DFT results

dissociation of gas-phase SiH$_{3}$Br⁺ into SiH$_{3}$⁺ and Br by ωB97M-V//ωB97X-D3(BJ) (remark: not checked against measurements) → 0 K dissociation energy 1.41 eV
the gas-phase dissociative electron attachment e⁻ + CH3CCl3 → CCl3 + CH3⁻, parent molecule: 1,1,1-trichloroethane by ωB97M-V//ωB97X-D3(BJ) (remark: not checked against measurements) → thermochemical threshold E$_{th}$(0 K) 3.62 eV
Al(111) + 7.3 Br/nm² (adsorbed on the bare surface), removal of one surface atom as AlBr(g), periodic surface cell, 0.83 nm² in area by rev-vdW-DF2//r2SCAN+rVV10 (remark: not checked against measurements; a rebuilt layer, which a real surface needn't reach; an upper bound) → energy cost of removal at the easiest site found, with any ligands abstracted from the surface 2.00 eV
amorphous oxide with a metal composition of In:Ga:Zn = 4:2:3, 96 O atoms, quenched sample no. 4, free of defects by LAK on r2SCAN geometries (remark: such values missed their lab check; a learned potential made the glass) → mean absolute ¹⁷O quadrupolar coupling constant C_Q over all sites 3.11 MHz, magnitude of the ¹⁷O quadrupole coupling constant C_Q averaged over the 35 atoms with 3 metal nearest neighbors 4.34 MHz, magnitude of the ¹⁷O quadrupole coupling constant C_Q averaged over the 59 atoms with 4 metal nearest neighbors 2.34 MHz
Rh(C2H4)Cp adsorbed on Rh(211) by rev-vdW-DF2 → shortest adsorbate-surface Rh-Rh bond length 2.65 Å, shortest C–Rh bond length between adsorbate and surface 2.17 Å, longest Rh-C bond length in the adsorbate 2.20 Å, maximum C-C bond length within the adsorbate 1.48 Å
HCOOH* dissociation to COOH* + H* at the (321) surface of molybdenum by harmonic transition-state theory on optB88-vdW//rev-vdW-DF2 (remark: the same calculation in rev-vdW-DF2 missed its lab check on barriers) → log10 of the forward rate constant in s⁻¹ at 200 °C 10.1, log10 of the forward rate constant in s⁻¹ at 300 °C 10.6, log10 of the forward rate constant in s⁻¹ at 400 °C 10.9, log10 of the site-normalized backward rate constant in s⁻¹ at unit coverages, 300 °C 4.3, log10 of the reactive uptake coefficient per gas-surface collision at T = 300 °C 0.0
a free-standing (110) film of 8 cation layers cut from polar orthorhombic (Pca21) ZrO2, polar axis c, with 3 HCl taken up on each face per 37 Å² cell by r2SCAN+rVV10 (remark: the same calculation in HSE06 missed its lab check; sensitive to the arrangement of H; the k-mesh can miss a band edge) → ionisation energy I from bulk E$_{v}$ (mean of top and bottom faces) 8.66 eV
carbon (C) (space group No. 227), osmium on a lattice site, total magnetization (μB): 1 for q = +1, 0 for q = 0 by HSE06 (remark: from an extrapolated curve; such barriers missed their lab check, and real ones can be far lower) → classical barrier to hole trapping by the defect in charge state 0, from configuration-coordinate curves 0.87 eV